First-principles data

PBEsol run on BiZnTi6 (P-6m2, no. 187), Sb at the Bi position (Sb_Bi), 1 in every 6 substituted (remark: doubtful: the average over energy may be far from the value at the Fermi level itself, and can even change the other way) finished: density of states within about 0.4 eV of the Fermi energy = 1.195 states/eV per atom